First-principles data

A Sb atom occupying a Mo lattice site (Sb_Mo) in trigonal tungsten titanium molybdenum sulfide (W2TiMoS8) in P3m1, No. 156 (1 out of 4) was studied in GFN1-xTB (tight binding) (remark: doubtful: it relaxed to a cell whose proportions differ from the given one's by over 8%), where its density of states within about 0.4 eV of the Fermi level equals 0.371 states/eV per atom.
monoclinic Ti2Hf2Se5Te3 in Pm, No. 6 was studied in SevenNet-l3i5 (machine-learned potential) (remark: doubtful: it includes the strain energy of another functional's geometry), where its formation energy equals -1.1 eV per atom.
monoclinic Ag6Cu3Al2In intermetallic in C2/m, No. 12 was studied in DFT (PBEsol), where its formation energy equals 0.0 eV per atom.
Within r2SCAN meta-GGA, a neutral vacancy on the Ga sublattice (V_Ga) (next to 4 As) in orthorhombic Al3Ga2PAs4 in Imm2, No. 44 (30-atom simulation cell) is found to have a computed widest gap near the Fermi level of 1.499 eV and a computed gap between filled and empty levels of 0.000 eV.